| crystal | symmetry | case | method | remark | result |
|---|---|---|---|---|---|
| AlGaInP3 | Cc | (0 1 0) facet, 5.9 Å film | HISS | - | calculated band gap 1.6 eV |
| ZrHfN2 | P-6m2 | Mo_Zr defect, 1 in 9 | r2SCAN meta-GGA | - | length of lattice vector a 3.144 Å; c-axis length 5.474 Å; mean dopant–neighbour distance over the 6 closest atoms 2.246 Å; relative change in volume per atom -1.040 % |
| NiRuScSi2 | I-4m2 | (1 0 0) facet, 11.5 Å film | r2SCAN meta-GGA | - | vacuum work function 4.5 eV |
| NiCoRu | I4mm | (1 1 0) facet, 10.8 Å film | HSE03 | doubtful | magnetic moment 1.6 μB per atom |
| PdTa5 | P4/mmm | (1 1 0) facet, 4.6 Å film | r2SCAN meta-GGA | - | nearest-neighbor distance averaged over all atoms 2.673 Å; z_max − z_min of the slab's atomic positions 2.305 Å; min. internuclear distance 2.654 Å |
| 6H-SiC | - | Ir_Si defect (site 2 of 3), 1 in 24 | r2SCAN meta-GGA | - | length of lattice vector a 3.091 Å; c-axis length 15.17 Å; mean dopant–neighbour distance over the 4 closest atoms 2.002 Å; relative change in volume per atom 1.262 % |
| Sc5Se4S | Immm | - | r2SCAN meta-GGA | - | electronic density of states near the Fermi level (within about 0.2 eV) 0.599 states/eV per atom |
| PtCoZr4 | I422 | - | DFT-LDA | - | electronic density of states near the Fermi level (within about 0.2 eV) 1.331 states/eV per atom |